Simulation summary

Task: estimate the HSE06 result for a defect pair of F in an interstitial position and N at the O position in m-ZrO₂ (charge -1, spin 1/2, on the O site with 3 Zr at a mean 2.09 Å, about C1 symmetry, nucleus: Zr with 6 O at 2.08 to 2.32 Å, 1 N at 2.12 Å and 1 F at 2.28 Å, 2.12 Å from the atom with the most spin) (remark: this charge is never the stable one; the sign means little, as η is near 1).
Answer: ⁹¹Zr nuclear quadrupole coupling constant (NQCC) 18.5 MHz and η_EFG 0.94

Task: estimate the r2SCAN+rVV10 with HSE06 band edges + a hydrogenic model with r2SCAN's band mass result for Hf at the Pb position in galena (PbS) (space group Fm-3m) (remark: spin-orbit coupling matters here, and is left out; less sure for a partly filled d or f shell; this method missed its lab check).
Answer: (+1/+2) thermodynamic transition level above the valence band edge 0.80 eV, (+1/+2) thermodynamic transition level below the conduction band edge 0.00 eV, (0/+1) thermodynamic transition level above the valence band edge 0.80 eV and (0/+1) thermodynamic transition level below the conduction band edge 0.00 eV